Task: estimate the r2SCAN meta-GGA result for Sn2Ge2Se2STe in Pm (remark: doubtful: it includes the strain energy of another functional's geometry).
Answer: mixing energy relative to Sn2Ge2Se3Te and Sn2Ge2S3Te in the Pm structure -3.889 meV atom⁻¹